Simulation summary

Compound, Case, Functional, Remark, Result
Sb substituting for Si at the coincidence interface of tetragonal WSi2(110) with Si-terminated 3C-SiC(111), "substituting on the most open Si site, one solute atom per 0.71 nm², matched at 4:9 surface cells, rotated by 0.2°, SiC strained by -1.7% and -2.5%", r²SCAN, "not checked against measurements; an idealized interface, with no sites tried inside the SiC", "solute binding energy relative to a substitutional site in bulk WSi2, negative if bound -1.71 eV"
melt-quenched amorphous InGaZnO4 (quench rate 270 K/ps), "In atom (bonded to 4 O; 3.61 Å from the defect) at an O vacancy holding one H (charge +1; as H on metal; the missing O was bonded to 2 In and 2 Zn; nearest metals Zn at 2.0 Å, Zn at 2.0 Å, In at 2.1 Å, Zn at 3.2 Å and Ga at 3.3 Å)", LAK on r2SCAN geometries, "such values missed their lab check, which had only other elements; a learned potential made the glass; includes a lasting rearrangement of the glass", indium-115 quadrupolar coupling C_Q 149 MHz